First-principles data

With r2SCAN, we obtain for a Cd dopant on a Mg site in MgSe₄Zn₃ (P4̄3m, no. 215) (an ordered alloy) a shortest Cd–Se separation, defect charge 0 of 2.63 angstrom and a distance of the Cd atom from the lattice site, charge 0 of 0.00 angstrom.